theta-Al2O3 (space group C2/m), vacancy of Al, on the Al site with 4 O neighbours at a mean 1.77 Å, net spin 2 μB at charge +1 and 3 μB at charge 0 by hybrid DFT (HSE06) (remark: the spin is unsure; from an extrapolated curve; such values missed their lab check) -> relaxation energy in charge state 0, from the equilibrium geometry of charge state +1 6.47 eV